DFT results

[PBEsol on HSE06 geometries] 4H-SiC, Sc replacing Si (Sc(Si)), 4H polytype, charge 0, spin 1/2, on the quasi-cubic site of Si, about Cs symmetry, nucleus: Si with 4 C at 1.86 to 1.89 Å, 4.5 Å from the atom with the most spin, mean of 2 alike (remark: rough, as it's sensitive to the k-mesh; the isotropic part lacks core polarization): ²⁹Si Fermi contact term = 1.81 MHz, A_dip(²⁹Si) (A∥ = A_iso + 2A_dip) = -2.16 MHz
[r2SCAN on HSE06 geometries] diamond cubic Si (Fd-3m), Pt on Si's site next to Sn on Si's site, charge -1, spin 1/2, about C1 symmetry, nucleus: Si with 4 Si at 2.31 to 2.36 Å, 3.88 Å from the atom with the most spin (remark: sensitive to the k-mesh; the isotropic part lacks core polarization): ²⁹Si Fermi contact term = -32.5 MHz, A_dip(²⁹Si) (A∥ = A_iso + 2A_dip) = -2.78 MHz